Compound  Space group  System  Theory  Remark  Result
Al2CS(11-20) slab  R3m, no. 160  slab thickness = 3.4 Å  HSE06  -  theoretical band gap E_g 2.64 eV
rock-salt InP  Fm-3m  -  PBE+SOC  -  electronic density of states near the Fermi level (within about 0.2 eV) 0.556 states/eV per atom; avg. Fermi velocity v_F 7.041 10⁵ m/s
MgSc2Ga2  P4/mbm  (100) surface, 10.9 Å film  r2SCAN  doubtful  electronic density of states near the Fermi level (within about 0.2 eV) 0.780 states/eV per atom
gallium antimonide  -  (11-20)-oriented slab, film thickness ~8 Å  HSE06  -  valence band maximum below the vacuum level 5.10 eV
bismuth niobate  I4_1/amd, no. 141  -  PBEsol  -  mean electronic dielectric constant ε_∞ 5.287; isotropically averaged refractive index n(λ → ∞) 2.299; extraordinary minus ordinary refractive index 0.247
MoGeSi  Fdd2, no. 43  -  PET-MAD-S 1.6 (machine-learned potential)  without LO-TO splitting  ω_max(Γ) 356 cm^-1
body-centered cubic gold  -  -  PET-MAD-S 1.6 (machine-learned potential)  -  C11 107.0 GPa; C12 124.8 GPa; C44 51.37 GPa
Hf3SSe2Te3  P3m1  -  r²SCAN+D3(BJ)  -  unit-cell edge length a 3.825 Å; lattice parameter c 19.36 Å
antimony(III) telluride  Pnma, no. 62  two-dimensional crystal, number of layers: 1  revPBE+D3(BJ)  -  electron affinity 3.79 eV
Ga4PAs2Sb  Pmm2  -  MACE-MPA-0 (machine-learned potential)  -  Voigt–Reuss–Hill shear modulus 32.57 GPa; Hill-averaged Young's modulus 82.99 GPa; maximum zone-centre phonon frequency ω_max of the modelled cell 330.2 cm^-1; Poisson's ratio (Voigt–Reuss–Hill average) 0.274; empirical Vickers hardness estimate 4.918 GPa; polycrystalline longitudinal elastic wave velocity v_l 4.587 km s⁻¹
Cd5SeTe4  R3m  -  PBEsol  -  unit-cell edge length a 4.538 Å; lattice parameter c 55.48 Å; calculated density 5.797 g/cm³; average distance from each atom to its closest neighbor 2.757 Å; minimum distance between any two atoms 2.640 Å
2H delafossite copper indium oxide  -  -  PBEsol  -  unit-cell edge length a 3.310 Å; lattice parameter c 11.54 Å; calculated density 6.380 g/cm³; average distance from each atom to its closest neighbor 1.915 Å; minimum distance between any two atoms 1.824 Å